| crystal | symmetry | case | method | remark | result |
|---|---|---|---|---|---|
| SbAs | Pmma | Pmma-type order, 33% pairs of dissimilar atoms | HSE06+D3(BJ) | doubtful | density of states within about 0.4 eV of the Fermi level 0.132 states/eV per atom |
| Sc5InN6 | P2/m | - | GGA-PBEsol | - | hole mass (harmonic mean over directions) 0.418 m_e |
| C8O4Se2 | Pca21 | - | LDA | - | hole mass (harmonic mean over directions) 1.801 m_e |
| Pb2Sn2STe3 | P4mm | - | PET-OMat-S (machine-learned potential) | without LO-TO splitting | highest zone-center phonon 216 cm-1 |